compound	system	functional	remark	average bond length for the stretching mode [Å]
OH-terminated amorphous SiO2 (4.1 OH nm⁻²)	band of the C-C stretch of CH3 bonded to C (mixed with the rock of CH3 bonded to C; one mode per cell) at the reacting site before the step O-H* + O-Ru(EtCp)* → (O)2Ru* + EtCpH (earlier: Ru(EtCp)(dmpd) binds at O-H and loses dmpd as Hdmpd; dmpd = 2,4-dimethylpentadienyl), cell covering 1.5 square nanometres	DFT-PBEsol	one small patch, and a learned potential made the glass	1.522